Computed values

amorphous InGaZnO4 of low density (5.53 g/cm³), O atom (bonded to 3 Ga at 1.84 to 1.97 Å), defect-free, quenched sample 3; LAK on r2SCAN geometries (remark: such values missed their lab check; a learned potential made the glass); ¹⁷O quadrupolar coupling constant C_Q 4.14 MHz